- (111) SrTiO$_{3}$/SrZrO$_{3}$ perovskite SL, 2/2 cation-layer stacking, stress-free: DFT-LDA (remark: not checked against measurements) energy relative to 0.5 perovskite SrTiO3 + 0.5 perovskite SrZrO3 92.6 meV per formula unit